HSE06 ΔSCF on r²SCAN+rVV10 geometries predicts that a surface O atom (bonded to Hf, and to Hf of the adsorbate; accepting an H bond from O; level with the adsorbate-free surface's top heavy atom) beside the adsorbed product of the step O-Hf(C5H5)(NMe2)2* + H2O → O-Hf(C5H5)(NMe2)(OH)* + HNMe2 (earlier: HfCp(NMe2)3 binds at O-H and loses NMe2 as HNMe2) on hydroxylated monoclinic HfO2(-111), with 2.3 terminal OH and 2.3 bridging OH per nm² (coverage 0.76 per nm²) (remark: its lab check passed, but had no case like this; the product may have lower forms) has an O 1s BE (vs. E<sub>vac</sub> of the adsorbate-free surface, one-point calibration to experiment) of 534.83 eV and an O 1s chemical shift referenced to the substrate's own O 1s line of -0.36 eV. PBEsol ΔSCF on r²SCAN+rVV10 geometries predicts that a surface O atom (bonded to Si, and to Zr of the adsorbate; 0.1 Å below the adsorbate-free surface's top heavy atom) beside reacted Zr(NEtMe)4 (turned into C12H34N4Zr (with H2 from the slab, on O)) on α-cristobalite SiO<sub>2</sub>(101) slab with single (Q3) silanols at a coverage of 4.9 nm⁻² (coverage 0.61 per nm²) (remark: its lab check passed, but had no case like this; other products may be lower) has an O 1s BE (vs. E<sub>vac</sub> of the adsorbate-free surface, one-point calibration to experiment) of 536.66 eV and an O 1s chemical shift referenced to the substrate's own O 1s line of -1.29 eV. HSE06 ΔSCF on r²SCAN+rVV10 geometries gives a surface O atom (bonded to H and 2 Al, and to C of the adsorbate; donating 2 H bonds to O; level with the adsorbate-free surface's top heavy atom) beside intact adsorbed CH2 on α-Al<sub>2</sub>O<sub>3</sub> (0001) (hydroxylated, bridging OH: 15.3 nm⁻²) (coverage 0.73 per nm²) (remark: at best metastable, as a reacted form is lower) an O 1s BE (vs. E<sub>vac</sub> of the adsorbate-free surface, one-point calibration to experiment) of 537.12 eV and an O 1s chemical shift referenced to the substrate's own O 1s line of 2.96 eV.